Formula; Space group; Case; Theory; Remark; Ag 3d binding energy minus that of silver substituting for cadmium in charge state -1 [eV]
zinc-blende cadmium telluride; No. 216; H-Ag pair (H(i)–Ag(Cd)), charge 0, atom: Ag with 1 H at 2.06 Å and 3 Te at 2.72 Å, part of the defect; PBEsol ΔSCF on r²SCAN geometries; such values missed their lab check, which had only other elements; 0.73